First-principles data

- BaPbO3 [Imma]: r2SCAN+SOC (remark: The undoped crystal's own electrons and holes change the coefficient by 10 μV/K or more up to 10¹⁸ per cm³ at 300 K, up to 10²⁰ at 600 K and up to 10²⁰ at 900 K, and the second set's often at heavier doping and lower temperature too. Those values, of which some even have their sign reversed, hang on the gap, and on giving electrons and holes the same relaxation time. r2SCAN usually makes a gap too narrow. HSE06 gives these bands a gap of 0.49 eV) intrinsic electrical conductivity in the a direction divided by the relaxation time at room temperature 0.023 ×10¹⁸ per Ω m s, intrinsic electrical conductivity in the a direction divided by the relaxation time at 600 K 0.78 ×10¹⁸ per Ω m s, intrinsic electrical conductivity in the a direction divided by the relaxation time at 900 K 3.2 ×10¹⁸ per Ω m s, b-axis electrical conductivity per relaxation time σ/τ of the undoped material at room temperature 0.0086 ×10¹⁸ per Ω m s, b-axis electrical conductivity per relaxation time σ/τ of the undoped material at 600 K 0.44 ×10¹⁸ per Ω m s, b-axis electrical conductivity per relaxation time σ/τ of the undoped material at 900 K 2.1 ×10¹⁸ per Ω m s